monoclinic TiPd$_{2}$Au$_{4}$ [C2/m] | DFT (r2SCAN) | heat of formation: -0.35 eV/atom
IrAl8 [I4/mmm], -1.5% biaxial strain in the (110) plane | DFT (PBEsol) | N(E) within ~0.2 eV of E$_{F}$: 0.434 states/eV per atom | elastic strain energy: 4.378 meV atom⁻¹ | mean biaxial stress (tension positive): -3.349 GPa
C2H8CdI2N4Se2 [P21/c] | SG4 | calculated lowest direct bandgap: 3.022 eV
UIrGa5 [P4/mmm], +1.5% uniaxial strain along [100], other dimensions held | DFT (PBEsol) (remark: without LO-TO splitting) | highest Γ-point phonon frequency: 247 cm⁻¹